* amorphous Ga-Zn oxide (Ga:Zn = 5:1), O atom (neighbours Ga at 1.77 Å (which has 3 O), Ga at 1.89 Å (5 O); 2.58 Å from the defect) at an O vacancy holding one H (charge 0; as H on metal; the missing O was bonded to 3 Ga; nearest metals Ga at 1.7 Å, Ga at 1.8 Å, Ga at 2.4 Å, Ga at 3.4 Å and Ga at 3.7 Å): HSE06 on r2SCAN geometries (remark: not checked against measurements; a learned potential made the glass; this form is never the stable one in HSE06) isotropic ¹⁷O hyperfine coupling -19.7 MHz, principal ¹⁷O hyperfine value (smallest in size) 2.7 MHz, principal ¹⁷O hyperfine value (middle in size) 3.6 MHz, principal ¹⁷O hyperfine value (largest in size) -65.4 MHz
* amorphous Ga-Zn oxide (Ga:Zn = 2:1), O atom (neighbours Ga at 1.84 Å (which has 3 O), Zn at 1.92 Å (4 O), Ga at 2.18 Å (5 O); 2.02 Å from the defect) at an O vacancy holding one H (charge 0; as H on metal; the missing O was bonded to 2 Ga and 1 Zn; nearest metals Zn at 1.8 Å, Ga at 1.8 Å, Ga at 2.4 Å, Ga at 3.0 Å and Ga at 3.3 Å): HSE06 on r2SCAN geometries (remark: not checked against measurements; a learned potential made the glass; this form is never the stable one in HSE06) isotropic ¹⁷O hyperfine coupling -72.0 MHz, principal ¹⁷O hyperfine value (smallest in size) -48.0 MHz, principal ¹⁷O hyperfine value (middle in size) -49.0 MHz, principal ¹⁷O hyperfine value (largest in size) -119 MHz
* amorphous In-Ga-Zn oxide (In:Ga:Zn = 1:3:2), O atom (neighbours Ga at 1.84 Å (which has 3 O), Ga at 1.88 Å (4 O), Zn at 2.02 Å (4 O); 3.26 Å from the defect) at an O vacancy holding one H (charge 0; as H on metal; the missing O was bonded to 2 Ga and 1 Zn; nearest metals Zn at 1.4 Å, Ga at 1.9 Å, Ga at 2.3 Å, Zn at 3.1 Å and Zn at 3.7 Å): LAK on r2SCAN geometries (remark: not checked against measurements; a learned potential made the glass; this form is never the stable one in HSE06) isotropic ¹⁷O hyperfine coupling -36.8 MHz, principal ¹⁷O hyperfine value (smallest in size) -26.0 MHz, principal ¹⁷O hyperfine value (middle in size) -26.5 MHz, principal ¹⁷O hyperfine value (largest in size) -57.8 MHz
* amorphous InGaZnO_x (In/Ga/Zn molar ratio 1/2/1), O atom (neighbours Ga at 1.89 Å (which has 4 O), Zn at 2.06 Å (4 O), In at 2.13 Å (6 O), Zn at 2.28 Å (5 O); 2.31 Å from the defect) at interstitial H (charge 0; as H on metal; nearest metals Zn at 1.7 Å, Ga at 2.3 Å, Ga at 2.6 Å, Ga at 2.9 Å and Ga at 3.0 Å): DFT (r2SCAN) (remark: a learned potential made the glass; this form is never the stable one in HSE06) isotropic ¹⁷O hyperfine coupling -56.7 MHz, principal ¹⁷O hyperfine value (smallest in size) -38.5 MHz, principal ¹⁷O hyperfine value (middle in size) -38.8 MHz, principal ¹⁷O hyperfine value (largest in size) -92.9 MHz
* amorphous InGaZnO_x (In/Ga/Zn molar ratio 1/3/6), O atom (neighbours Zn at 1.90 Å (which has 4 O), Zn at 1.92 Å (4 O), Zn at 1.92 Å (3 O), Zn at 2.08 Å (3 O); 2.48 Å from the defect) with the most spin in its sphere at an O vacancy holding two H (charge +1; as two H on metals; the missing O was bonded to 4 Zn; nearest metals Zn at 1.8 Å, Zn at 2.1 Å, Zn at 2.5 Å, Zn at 2.8 Å and Ga at 3.4 Å): DFT (r2SCAN) (remark: a learned potential made the glass; the structure isn't a minimum in HSE06; this form is never the stable one in HSE06) isotropic ¹⁷O hyperfine coupling -23.0 MHz, principal ¹⁷O hyperfine value (smallest in size) 12.0 MHz, principal ¹⁷O hyperfine value (middle in size) 13.0 MHz, principal ¹⁷O hyperfine value (largest in size) -94.0 MHz
* a-Ga2O3, O atom (neighbours Ga at 1.85 Å (which has 4 O), Ga at 1.88 Å (4 O), Ga at 2.08 Å (5 O); 2.62 Å from the defect) at an O vacancy holding one H (charge 0; as H on metal; the missing O was bonded to 3 Ga; nearest metals Ga at 1.7 Å, Ga at 1.8 Å, Ga at 2.1 Å, Ga at 3.4 Å and Ga at 3.4 Å): LAK on r2SCAN geometries (remark: not checked against measurements; a learned potential made the glass; this form is never the stable one in HSE06) isotropic ¹⁷O hyperfine coupling -28.9 MHz, principal ¹⁷O hyperfine value (smallest in size) -22.4 MHz, principal ¹⁷O hyperfine value (middle in size) -22.7 MHz, principal ¹⁷O hyperfine value (largest in size) -41.6 MHz
* amorphous In-Ga oxide (In:Ga = 1:1), O atom (neighbours Ga at 1.89 Å (which has 4 O), Ga at 1.91 Å (3 O), Ga at 2.02 Å (5 O); 3.48 Å from the defect) at an O vacancy (charge +1; the missing O was bonded to 3 Ga; nearest metals Ga at 2.0 Å, Ga at 2.0 Å, Ga at 2.4 Å, In at 3.4 Å and Ga at 3.7 Å): DFT (r2SCAN) (remark: not checked against measurements; a learned potential made the glass; it may ionize in a larger cell; this form is never the stable one in HSE06) isotropic ¹⁷O hyperfine coupling -49.1 MHz, principal ¹⁷O hyperfine value (smallest in size) -41.0 MHz, principal ¹⁷O hyperfine value (middle in size) -41.3 MHz, principal ¹⁷O hyperfine value (largest in size) -65.0 MHz
* In-Ga-O in the amorphous phase (In:Ga at. ratio 2:1), O atom (neighbours Ga at 1.87 Å (which has 3 O), Ga at 2.08 Å (6 O), In at 2.19 Å (5 O), In at 2.39 Å (6 O); 2.68 Å from the defect) at an O vacancy (charge +1; the missing O was bonded to 2 In and 1 Ga; nearest metals Ga at 1.8 Å, In at 2.2 Å, In at 2.6 Å, In at 3.2 Å and In at 3.4 Å): HSE06 on r2SCAN geometries (remark: not checked against measurements; a learned potential made the glass; it may ionize in a larger cell; this form is never the stable one in HSE06) isotropic ¹⁷O hyperfine coupling -68.3 MHz, principal ¹⁷O hyperfine value (smallest in size) -59.2 MHz, principal ¹⁷O hyperfine value (middle in size) -59.6 MHz, principal ¹⁷O hyperfine value (largest in size) -86.1 MHz
* a-InGaZnO4 model prepared by cooling at 3 K/ps, O atom (neighbours Ga at 1.97 Å (which has 5 O), In at 2.14 Å (4 O), In at 2.24 Å (6 O), In at 2.42 Å (5 O); 4.18 Å from the defect) at an O vacancy holding one H (charge 0; as H on metal; the missing O was bonded to 2 In, 1 Ga and 1 Zn; nearest metals In at 1.6 Å, Ga at 2.3 Å, Zn at 2.3 Å, In at 2.4 Å and Ga at 3.4 Å): DFT (r2SCAN) (remark: not checked against measurements; a learned potential made the glass; it may ionize in a larger cell; this form is never the stable one in HSE06) isotropic ¹⁷O hyperfine coupling -44.5 MHz, principal ¹⁷O hyperfine value (smallest in size) -35.6 MHz, principal ¹⁷O hyperfine value (middle in size) -35.7 MHz, principal ¹⁷O hyperfine value (largest in size) -62.1 MHz
* amorphous InGaZnO_x (In/Ga/Zn molar ratio 5/1/6), O atom (neighbours Zn at 2.03 Å (which has 4 O), In at 2.14 Å (3 O), In at 2.17 Å (5 O), In at 2.21 Å (6 O); 3.26 Å from the defect) at an O vacancy holding one H (charge 0; as H on metal; the missing O was bonded to 2 In and 2 Zn; nearest metals In at 2.0 Å, Zn at 2.0 Å, In at 2.2 Å, Zn at 2.7 Å and Ga at 3.6 Å): HSE06 on r2SCAN geometries (remark: not checked against measurements; a learned potential made the glass; this form is never the stable one in HSE06) isotropic ¹⁷O hyperfine coupling -45.5 MHz, principal ¹⁷O hyperfine value (smallest in size) -36.5 MHz, principal ¹⁷O hyperfine value (middle in size) -36.7 MHz, principal ¹⁷O hyperfine value (largest in size) -63.1 MHz
* amorphous In-Ga-Zn oxide (In:Ga:Zn = 5:1:3), O atom (neighbours Ga at 1.92 Å (which has 4 O), Zn at 2.16 Å (5 O), In at 2.24 Å (6 O), In at 2.28 Å (6 O); 2.48 Å from the defect) at interstitial H (charge 0; as H on metal; nearest metals Zn at 1.7 Å, In at 2.7 Å, In at 2.9 Å, Zn at 2.9 Å and In at 3.5 Å): LAK on r2SCAN geometries (remark: a learned potential made the glass; the structure isn't a minimum in HSE06; this form is never the stable one in HSE06) isotropic ¹⁷O hyperfine coupling -47.8 MHz, principal ¹⁷O hyperfine value (smallest in size) -33.9 MHz, principal ¹⁷O hyperfine value (middle in size) -34.2 MHz, principal ¹⁷O hyperfine value (largest in size) -75.2 MHz
* Ga-Zn-O in the amorphous phase (Ga:Zn at. ratio 1:2), O atom (neighbours Ga at 1.87 Å (which has 4 O), Ga at 1.87 Å (4 O), Ga at 1.91 Å (3 O); 3.04 Å from the defect) at an O vacancy holding one H (charge 0; as H on metal; the missing O was bonded to 1 Ga and 3 Zn; nearest metals Ga at 2.0 Å, Zn at 2.0 Å, Zn at 2.3 Å, Zn at 2.6 Å and Ga at 3.5 Å): DFT (r2SCAN) (remark: not checked against measurements; a learned potential made the glass; this form is never the stable one in HSE06) isotropic ¹⁷O hyperfine coupling -90.0 MHz, principal ¹⁷O hyperfine value (smallest in size) -81.0 MHz, principal ¹⁷O hyperfine value (middle in size) -81.0 MHz, principal ¹⁷O hyperfine value (largest in size) -108 MHz
* amorphous In-Ga-Zn oxide (In:Ga:Zn = 2:1:2), O atom (neighbours Ga at 1.87 Å (which has 3 O), Zn at 2.01 Å (4 O), In at 2.22 Å (5 O), Ga at 2.23 Å (5 O); 2.87 Å from the defect) at an O vacancy (charge +1; the missing O was bonded to 2 Ga and 1 Zn; nearest metals Ga at 1.7 Å, Zn at 2.0 Å, Ga at 2.3 Å, Zn at 3.0 Å and In at 3.1 Å): DFT (r2SCAN) (remark: not checked against measurements; a learned potential made the glass; it may ionize in a larger cell; this form is never the stable one in HSE06) isotropic ¹⁷O hyperfine coupling -75.9 MHz, principal ¹⁷O hyperfine value (smallest in size) -67.2 MHz, principal ¹⁷O hyperfine value (middle in size) -67.5 MHz, principal ¹⁷O hyperfine value (largest in size) -93.1 MHz
* amorphous InGaZnO_x (In/Ga/Zn molar ratio 2/3/1), O atom (neighbours Zn at 1.85 Å (which has 3 O), In at 2.06 Å (4 O), In at 2.10 Å (6 O); 3.24 Å from the defect) at an O vacancy holding one H (charge 0; as H on metal; the missing O was bonded to 1 In and 2 Ga; nearest metals In at 2.0 Å, Zn at 2.2 Å, In at 3.1 Å, Ga at 3.2 Å and Ga at 3.2 Å): LAK on r2SCAN geometries (remark: not checked against measurements; a learned potential made the glass; this form is never the stable one in HSE06) isotropic ¹⁷O hyperfine coupling -63.0 MHz, principal ¹⁷O hyperfine value (smallest in size) -53.2 MHz, principal ¹⁷O hyperfine value (middle in size) -53.4 MHz, principal ¹⁷O hyperfine value (largest in size) -82.3 MHz
* In-Ga-O in the amorphous phase (In:Ga at. ratio 1:5), O atom (neighbours Ga at 1.81 Å (which has 4 O), Ga at 1.85 Å (4 O), In at 2.15 Å (5 O); 2.57 Å from the defect) at interstitial H (charge 0; as H on metal; nearest metals Ga at 2.2 Å, Ga at 2.9 Å, In at 3.1 Å, Ga at 3.3 Å and Ga at 3.3 Å): HSE06 on r2SCAN geometries (remark: a learned potential made the glass; the structure isn't a minimum in HSE06; this form is never the stable one in HSE06) isotropic ¹⁷O hyperfine coupling -17.7 MHz, principal ¹⁷O hyperfine value (smallest in size) -9.4 MHz, principal ¹⁷O hyperfine value (middle in size) -9.8 MHz, principal ¹⁷O hyperfine value (largest in size) -33.9 MHz
* amorphous Ga-Zn oxide (Ga:Zn = 1:1), O atom (neighbours Ga at 1.82 Å (which has 3 O), Ga at 1.88 Å (4 O), Zn at 2.03 Å (3 O); 2.59 Å from the defect) at an O vacancy (charge +1; the missing O was bonded to 2 Ga and 2 Zn; nearest metals Ga at 1.9 Å, Zn at 1.9 Å, Zn at 2.5 Å, Zn at 3.0 Å and Ga at 3.1 Å): DFT (r2SCAN) (remark: not checked against measurements; a learned potential made the glass; this form is never the stable one in HSE06) isotropic ¹⁷O hyperfine coupling -90.0 MHz, principal ¹⁷O hyperfine value (smallest in size) -75.0 MHz, principal ¹⁷O hyperfine value (middle in size) -75.0 MHz, principal ¹⁷O hyperfine value (largest in size) -121 MHz
* amorphous InGaZnO_x (In/Ga/Zn molar ratio 2/1/1), O atom (neighbours In at 2.15 Å (which has 5 O), In at 2.18 Å (5 O), In at 2.21 Å (6 O), In at 2.22 Å (5 O); 2.6 Å from the defect) at an O vacancy (charge +1; the missing O was bonded to 3 In and 1 Zn; nearest metals In at 2.0 Å, Zn at 2.1 Å, In at 2.3 Å, In at 2.3 Å and In at 3.7 Å): DFT (r2SCAN) (remark: not checked against measurements; a learned potential made the glass; it may ionize in a larger cell; this form is never the stable one in HSE06) isotropic ¹⁷O hyperfine coupling -79.0 MHz, principal ¹⁷O hyperfine value (smallest in size) -73.0 MHz, principal ¹⁷O hyperfine value (middle in size) -74.0 MHz, principal ¹⁷O hyperfine value (largest in size) -91.0 MHz
* amorphous In-Ga-Zn oxide (In:Ga:Zn = 4:1:1), O atom (neighbours In at 2.15 Å (which has 5 O), In at 2.18 Å (5 O), Zn at 2.20 Å (5 O), In at 2.34 Å (6 O); 6.32 Å from the defect) at an O vacancy holding one H (charge 0; as H on metal; the missing O was bonded to 3 In and 1 Zn; nearest metals Zn at 1.6 Å, In at 2.1 Å, In at 2.2 Å, In at 3.6 Å and In at 3.6 Å): HSE06 on r2SCAN geometries (remark: not checked against measurements; a learned potential made the glass; this form is never the stable one in HSE06) isotropic ¹⁷O hyperfine coupling -51.0 MHz, principal ¹⁷O hyperfine value (smallest in size) -34.1 MHz, principal ¹⁷O hyperfine value (middle in size) -34.6 MHz, principal ¹⁷O hyperfine value (largest in size) -84.2 MHz
* amorphous Ga-Zn oxide (Ga:Zn = 1:5), O atom (neighbours Ga at 1.79 Å (which has 3 O), Zn at 1.93 Å (4 O), Zn at 2.04 Å (4 O); 2.87 Å from the defect) at an O vacancy (charge +1; the missing O was bonded to 1 Ga and 2 Zn; nearest metals Ga at 1.8 Å, Zn at 1.9 Å, Zn at 2.0 Å, Zn at 3.2 Å and Ga at 3.2 Å): DFT (r2SCAN) (remark: not checked against measurements; a learned potential made the glass; this form is never the stable one in HSE06) isotropic ¹⁷O hyperfine coupling -25.7 MHz, principal ¹⁷O hyperfine value (smallest in size) -12.4 MHz, principal ¹⁷O hyperfine value (middle in size) -13.1 MHz, principal ¹⁷O hyperfine value (largest in size) -51.7 MHz
* amorphous InGaZnO_x (In/Ga/Zn molar ratio 1/1/2), O atom (neighbours Ga at 1.82 Å (which has 3 O), Zn at 1.99 Å (4 O), Zn at 2.12 Å (4 O), In at 2.28 Å (6 O); 3.05 Å from the defect) at an O vacancy (charge +1; the missing O was bonded to 1 In and 2 Ga; nearest metals Ga at 1.8 Å, In at 2.3 Å, Ga at 3.0 Å, Zn at 3.1 Å and Ga at 3.4 Å): LAK on r2SCAN geometries (remark: not checked against measurements; a learned potential made the glass; it may ionize in a larger cell; this form is never the stable one in HSE06) isotropic ¹⁷O hyperfine coupling -49.8 MHz, principal ¹⁷O hyperfine value (smallest in size) -42.7 MHz, principal ¹⁷O hyperfine value (middle in size) -42.8 MHz, principal ¹⁷O hyperfine value (largest in size) -63.9 MHz
* amorphous InGaZnO_x (In/Ga/Zn molar ratio 10/1/1), O atom (neighbours Zn at 1.95 Å (which has 5 O), In at 2.09 Å (4 O), In at 2.21 Å (6 O); 2.86 Å from the defect) at an O vacancy (charge +1; the missing O was bonded to 3 In and 1 Zn; nearest metals In at 2.2 Å, In at 2.2 Å, Zn at 2.7 Å, In at 2.8 Å and Zn at 3.7 Å): HSE06 on r2SCAN geometries (remark: not checked against measurements; a learned potential made the glass; this form is never the stable one in HSE06) isotropic ¹⁷O hyperfine coupling -72.0 MHz, principal ¹⁷O hyperfine value (smallest in size) -52.0 MHz, principal ¹⁷O hyperfine value (middle in size) -53.0 MHz, principal ¹⁷O hyperfine value (largest in size) -110 MHz